Simulation summary

With HSEsol, we obtain for Mo₂ZrHfN₄ [P3m1] a calculated electronic band gap of 0.0 eV.
Calculations on HgCdSi₂P₄ [I4̄] (lattice fixed to that of MgHgSi₂P₄) with HISS yield a calculated electronic band gap of 2.2 eV.
In experiments on unstrained Cu2Te (hexagonal), the band gap is 1.1 eV (300 K, direct, uncertain). Calculations on Cu2Te [Cmcm] (-2% biaxial strain in the (010) plane) with HSE06+D3(BJ) yield a calculated electronic band gap of 0.0 eV.
Calculations on C₄H₂₀Cl₆Ir₂O₆ [P1̄] (+1.6% biaxial (001) strain at constant perpendicular cell length) with r²SCANh yield a calculated electronic band gap of 3.4 eV.
Calculations on Mo₂W₂SSe₇ [P3m1] (ε_biax = +1.5% in the (0001) plane) with GLLB-SC yield a calculated electronic band gap of 0.4 eV.
With hybrid DFT (HSE06), we obtain for Mo₂InCsO₈ [P3̄m1] (+1.2% [112̄0] uniaxial strain) a calculated electronic band gap of 5.8 eV.
Calculations on CSe2 [Pa-3] (at 1 GPa) with HSEsol yield a calculated electronic band gap of 2.9 eV.
As measured, unstrained SnCa2O4 (Pbam) has a band gap of 5.05 eV. Calculations on SnCa₂O₄ [Pbam] (ε_biax = -1.5% in the (001) plane) with hybrid DFT (HSE06) yield a calculated electronic band gap of 4.5 eV.
With hybrid DFT (HSE06), we obtain for Sn5SiGe6 [P3m1] (-2% biaxial strain in the (0001) plane) a calculated electronic band gap of 0.0 eV.
Calculations on BiCl5 [P63/mmc] with DFT (r2SCAN) yield a calculated electronic band gap of 0.9 eV.
Calculations on Sr₂TeSe [P4/mmm] with SCAN0 yield a calculated electronic band gap of 2.5 eV.
With MS-B86bl, we obtain for LaBaC [P4/nmm] a calculated electronic band gap of 0.0 eV.
Calculations on Al₂Ti₅CN₂ [R3̄m] with PBEsol+DMFT yield a calculated electronic band gap of 0.0 eV.
With PBEsol+D3(BJ), we obtain for C₄H₅N₃O₂ [P1] a calculated electronic band gap of 2.4 eV.
Calculations on Hg₄Mg₃Se₂Te₅ [R3m] (external pressure of 6 GPa) with r²SCAN-L yield a calculated electronic band gap of 0.4 eV.
With DFT (r2SCAN), we obtain for Pt₂RuTiSi₅ [P3m1] (-0.75% [0001] uniaxial strain) a calculated electronic band gap of 0.0 eV.
Calculations on Cs3NaTe4 [Immm] with DFT (LDA) yield a calculated electronic band gap of 0.2 eV.
Calculations on Zn₆NbMn [P4/mmm] with DFT (PBEsol) yield a calculated electronic band gap of 0.0 eV.
With GW (G0W0 from r²SCAN), we obtain for PtPbO₃ [Cmcm] a calculated electronic band gap of 1.2 eV.
Calculations on MgCaGe₂P₄ [I4̄] with DFT (LDA) yield a calculated electronic band gap of 0.9 eV.
Calculations on AgSi₂Sb₂As [Cc] with hybrid DFT (HSE06) yield a calculated electronic band gap of 0.0 eV.
Experiment gives unstrained BeTe (F-43m) a band gap of 2.8 eV. Calculations on zinc blende BeTe (-2.4% [110] uniaxial strain) with hybrid DFT (HSE06) yield a calculated electronic band gap of 2.4 eV.
With PBEsol+SOC, we obtain for PtUAs₂ [P4/nmm] a calculated electronic band gap of 0.0 eV.
With BEEF-vdW, we obtain for WCuO₃F₂ [P2₁/m] (external pressure of 16 GPa) (remark: doubtful: the k-points may have missed a band edge, or a crossing of bands) a calculated electronic band gap of 0.7 eV.
Calculations on TiZr₃O₈ [P4̄3m] (external pressure of 2.5 GPa) with GW (G0W0 from PBEsol) yield a calculated electronic band gap of 5.4 eV.
Calculations on Zn₂CaRb₂S₄ [C2/m] with hybrid DFT (HSE06) yield a calculated electronic band gap of 3.6 eV.
With PBEsol+DMFT, we obtain for V₂HfN₃ [P2₁/m] (lattice fixed to that of HfTi₂N₃) a calculated electronic band gap of 0.0 eV.
With DFT (LDA), we obtain for Sc₃Si [Pm3̄m] a calculated electronic band gap of 0.0 eV.
With DFT (PBEsol), we obtain for Mg₂SbN₃ [C2/c] a calculated electronic band gap of 1.3 eV.
Calculations on ZrNb3Mo3Al [R3] with hybrid DFT (HSE06) yield a calculated electronic band gap of 0.0 eV.
Calculations on Cu₃Ti₂ [P4/nmm] (shear strain of +2.25% between the [100] and [001] directions) with hybrid DFT (HSE06) yield a calculated electronic band gap of 0.0 eV.
Calculations on Sr₄PSbICl [P1] with CAM-B3LYP yield a calculated electronic band gap of 4.6 eV.